{"compound": "Si: the Si(001) surface with 1 C, 1 Si, 1 Sn and 2 H added, structure cb857a", "method": "PBEsol", "E − E_initial [eV]": -0.39}